Simulation summary

Task: estimate the DFT (r2SCAN) result for orthorhombic Li$_2$SiSe$_3$ [Cmc2$_1$].
Answer: atomic volume 23 A^3/atom

Task: estimate the r2SCAN+rVV10 result for tetragonal Mn$_2$Mg$_8$Ge$_5$ [I4/m].
Answer: atomic volume 21 A^3/atom